Calculated properties

Calculations on palladium on the tantalum site (Pd_{Ta}) in LiNbO3-type LiTaO3 with HSE06 hybrid DFT (remark: this charge state isn't settled) yield a distance from the Pd atom to its nearest neighbour, O (charge +3) of 1.92 Å and a displacement of the Pd atom from the lattice site (charge +3) of 0.26 Å.
With HSE06 hybrid DFT, we obtain for palladium on the lead site (Pd_{Pb}) in tetragonal PbTiO3 [P4mm, #99] (remark: this charge state isn't settled) a distance from the Pd atom to its nearest neighbour, O (charge 0) of 1.99 Å, a displacement of the Pd atom from the lattice site (charge 0) of 1.40 Å, a distance from the Pd atom to its nearest neighbour, O (charge -1) of 2.13 Å, a displacement of the Pd atom from the lattice site (charge -1) of 1.36 Å, a distance from the Pd atom to its nearest neighbour, O (charge -2) of 2.11 Å and a displacement of the Pd atom from the lattice site (charge -2) of 1.50 Å.
Calculations on Pd on La's site in cubic La2O3 [Ia-3] (on the 8a site with 6 O neighbours at a mean 2.45 Å) with DD-RSH-CAM (remark: this charge state isn't settled) yield a distance from the Pd atom to its nearest neighbour, O (charge +4) of 1.95 Å and a displacement of the Pd atom from the lattice site (charge +4) of 0.40 Å.